{"compound": "C7NH3Se", "space_group": "P1", "method": "HSE06+D3(BJ)", "calculated band gap [eV]": 2.27}
{"compound": "BeCdSe2(100) surface", "space_group": "Pna2_1", "system": "16.8 Å thick layer", "method": "DFT-HSE06", "calculated band gap [eV]": 2.87}
{"compound": "O3SrTc", "system": "(110)-oriented film, thickness t ≈ 10 Å (ordered-cell indices), Se substitution at the outermost O sites", "method": "DFT-PBEsol", "remark": "doubtful: the gap is so narrow that the bands may be crossed or inverted", "calculated band gap [eV]": 0.11}
{"compound": "Y2RhAl4Ge2", "space_group": "I4/mmm", "system": "(100) surface, 6.2 Å film", "method": "DFT-HSE06", "calculated band gap [eV]": 0.00}
{"compound": "SeTe3Zn4", "space_group": "Cm", "method": "DFT-HSE06", "calculated band gap [eV]": 1.84}
{"compound": "zinc(II) selenide(11-20) surface", "space_group": "R3m", "system": "8.0 Å thick layer", "method": "DFT-HSE06", "calculated band gap [eV]": 3.06, "experiment": "bulk ZnSe (phase not stated): band gap 2.7 eV (300 K, direct; zincblende and wurtzite not distinguished)"}
{"compound": "AuCl2K", "space_group": "P6_3/mmc", "method": "DFT-HSE06", "calculated band gap [eV]": 4.90}
{"compound": "AgGaZn(11-20) surface", "space_group": "P3m1", "system": "8.8 Å thick layer", "method": "DFT-HSE06", "calculated band gap [eV]": 0.00}
{"compound": "Hf2NiZnN", "space_group": "P4/nmm", "system": "(100) surface, 6.8 Å film", "method": "HSE12", "calculated band gap [eV]": 0.00}
{"compound": "ZrNi2Sn", "space_group": "P63/mmc", "system": "(10-10) surface, 7.3 Å film", "method": "HSEsol", "calculated band gap [eV]": 0.00, "experiment": "bulk ZrNi2Sn (Heusler, Fm-3m): band gap 0 eV (a metal, no gap)"}
{"compound": "Fe3Pt2Ni", "space_group": "P4/mmm", "system": "(101) surface, 10.3 Å film", "method": "HISS", "calculated band gap [eV]": 0.00}
{"compound": "Al3As5BGa(11-20) surface", "space_group": "R3m", "system": "7.8 Å thick layer", "method": "MS-PBEl", "calculated band gap [eV]": 1.13}
{"compound": "Ag2Au8GaIn", "space_group": "C2/m", "method": "HISS", "calculated band gap [eV]": 0.00}
{"compound": "Al4As4GaSb", "space_group": "Cm", "method": "DFT-r2SCAN", "calculated band gap [eV]": 0.60}
{"compound": "Al2Cu2Te6Zn", "space_group": "P1", "method": "GAM", "calculated band gap [eV]": 0.00}
{"compound": "In3Sc2", "space_group": "P4/m", "method": "DFT-r2SCAN", "calculated band gap [eV]": 0.00}
{"compound": "BaBiLi(100) surface", "space_group": "P4/nmm", "system": "12.4 Å thick layer", "method": "DFT-HSE06", "calculated band gap [eV]": 1.19}
{"compound": "Rb2SSe3SrZn2", "space_group": "Cm", "method": "evGW0@r2SCAN", "calculated band gap [eV]": 3.32}
{"compound": "NaRhF6", "space_group": "Fm-3m", "system": "(001) surface, 4.2 Å film", "method": "DFT-HSE06", "calculated band gap [eV]": 2.13}
{"compound": "Hg2NCl", "space_group": "P63/mmc", "method": "DFT-HSE06", "calculated band gap [eV]": 2.52}
{"compound": "CuLa2NiPd(010) surface", "space_group": "P2_1/m", "system": "8.3 Å thick layer", "method": "DFT-PBEsol", "calculated band gap [eV]": 0.00}
{"compound": "Pt2Sn(100) surface", "space_group": "I4/mmm", "system": "7.8 Å thick layer", "method": "DFT-HSE06", "calculated band gap [eV]": 0.00}
{"compound": "AlCo6Ga5(010) surface", "space_group": "Cmmm", "system": "6.0 Å thick layer", "method": "DFT-r2SCAN", "calculated band gap [eV]": 0.00}
{"compound": "indium(III) arsenide(001) surface", "space_group": "P4_2/mnm", "system": "6.5 Å thick layer", "method": "HSEsol", "calculated band gap [eV]": 0.73, "experiment": "bulk InAs (phase not stated): band gap 0.36 eV (300 K, thermal band gap)"}
{"compound": "Bi4SSe2", "space_group": "C2/m", "method": "r2SCAN+D3(BJ)", "calculated band gap [eV]": 0.00}
{"compound": "Bi5S2SbTe7", "space_group": "Cm", "method": "HISS", "calculated band gap [eV]": 1.08}
{"compound": "AsGa2InN2(11-20) surface", "space_group": "P3m1", "system": "3.6 Å thick layer", "method": "optB88-vdW", "calculated band gap [eV]": 1.99}
{"compound": "CdKP2Rb3", "space_group": "R3m", "method": "DFT-HSE06", "calculated band gap [eV]": 1.31}
{"compound": "WPtCu", "space_group": "P4/nmm", "system": "(100) surface, 5.5 Å film", "method": "BEEF-vdW", "calculated band gap [eV]": 0.00}
{"compound": "CuGe2SrZn", "space_group": "P4/nmm", "method": "DFT-HSE06", "calculated band gap [eV]": 0.00}
{"compound": "CaRuSn", "space_group": "P4/nmm", "system": "(100) surface, 6.8 Å film", "method": "HISS", "calculated band gap [eV]": 0.00}
{"compound": "AuPd8Zn2(001) surface", "space_group": "C2/m", "system": "11.8 Å thick layer", "method": "DFT-HSE06", "calculated band gap [eV]": 0.00}